ScZnAlO4 [R3m], -3.6% uniaxial strain along [0001] by r²SCAN -> V/N 10.7 Å3/atom
AlGa3P3N [No. 6] by HSE06 -> V/N 17.6 Å3/atom
CuPtRuNb [No. 47] by vdW-DF2 -> V/N 15.9 Å3/atom
PbSrNa2I6 [No. 146] by PET-OMat-S (machine-learned potential) -> V/N 43.3 Å3/atom
Pd4NiCoFe2P4 [No. 121] by HSE06 -> V/N 12.3 Å3/atom
PdHf2H2 [No. 139] by SevenNet-0 (machine-learned potential) -> V/N 12.7 Å3/atom
TaNbCu2Si4 [P4mm] by HSE06 -> V/N 13.9 Å3/atom
CuBaGe3 [No. 42] by HSE06 -> V/N 21.3 Å3/atom
K2CaCd2Te4 [C2/m] by r²SCAN+SOC -> V/N 35.2 Å3/atom
Zn3Al3Sb2AsSe3 [Cm] by PET-MAD-S 1.6 (machine-learned potential) -> V/N 25.1 Å3/atom
Cu2CaSr [No. 225] by optPBE-vdW -> V/N 25.0 Å3/atom
AlGaIn2P4 [No. 156] by r²SCAN -> V/N 23.0 Å3/atom
CuAg2Co [No. 123] by PBEsol -> V/N 13.9 Å3/atom
SiGe [No. 8], under an applied pressure of 3 GPa by GFN1-xTB (tight binding) -> V/N 22.3 Å3/atom
TiSi3C4 [P3m1], at 2.5 GPa by GFN1-xTB (tight binding) -> V/N 11.2 Å3/atom
MoSrF6 [No. 149] by HSE06 -> V/N 17.3 Å3/atom